Calculated properties

Formula; Case; Functional; Remark; Result
Pt atom dissolved interstitially in amorphous Pd₈₀Si₂₀; relaxed from the largest voids, mean over sites; PBEsol on r²SCAN geometries; "not checked against measurements; a learned potential made the glass; some hops end in hardly any well"; transition-state solution energy for the easiest hop, relative to bulk platinum 1.35 eV
an extra La atom in amorphous Ni50Zr50; relaxed from the largest voids, mean over sites; r²SCAN; "not checked against measurements; a learned potential made the glass; some hops end in hardly any well; other atoms move most in some hops"; transition-state solution energy for the easiest hop, relative to bulk lanthanum 2.52 eV